{"compound": "Hf3SiO8", "space_group": "P2/m", "system": "10 GPa", "method": "GLLB-SC", "hole effective mass (harmonic mean over directions) [m₀]": 2.230}
{"compound": "Cu2TeSe", "space_group": "P-6m2", "system": "biaxially strained by -2% in the (0001) plane", "method": "MS2", "volume per atom [Å^3/atom]": 18}
{"compound": "CoPt2Si6", "space_group": "I4/mmm", "system": "+2.25% shear strain between [100] and [001]", "method": "DFT-PBE", "calculated Eg [eV]": 0.0}
{"compound": "Sr2HfMnO6", "space_group": "P4/mmm", "system": "5 GPa", "method": "DFT-PBEsol", "remark": "not the ground state", "volume per atom [Å^3/atom]": 12}